Simulation summary

CuPt-ordered InGaP2 [R3m]
functional: HSE06@PBE
calculated band gap: 1.4 eV
observed: band gap 1.85 eV (CuPt-ordered, 298 K, ordered alloy, smallest gap observed)

TaVCSi [R3m], (0001)-plane biaxial strain: +0.75%
functional: PBE
calculated band gap: 0.0 eV